Crystal	Symmetry	Case	Method	Remark	Result
tetragonal intermetallic In₄Ga	P4/nbm	Ga–In antisite pair, charge: 0	r2SCAN	-	close anti-site pair energy 0.22 eV
orthorhombic Cd₄Te₃S	Pmn2₁	substitutional fluorine on the tellurium site (F(Te)), 2a site (0, 0.16, 0.62), most favorable growth conditions for the defect	r2SCAN+rVV10 with HSE06 band edges	-	E_f(q = +1, EF = E_VBM) 0.36 eV; E_f(q = 0, EF = E_VBM) 1.89 eV; E_f(q = -1, EF = E_VBM) 2.81 eV
monoclinic MnSnF₄ (manganese tin fluoride)	C2	-	r2SCAN+U+rVV10	-	monolayer ionization potential 5.86 eV; monolayer electron affinity 1.60 eV; M_tot (monolayer) 0.00 μB per formula unit; layer thickness between outermost atomic planes 4.91 Å; interlayer d-spacing of the bulk 6.27 Å; distance of closest approach between atoms of different layers 2.59 Å
orthorhombic Y₃Pd₂Si₃ (yttrium palladium silicide)	Cmcm	arsenic dissolved at low concentration	r2SCAN	it replaces Si; with a chemical potential of -1.31 eV for the replaced atom	enthalpy of solution from the pure element -2.41 eV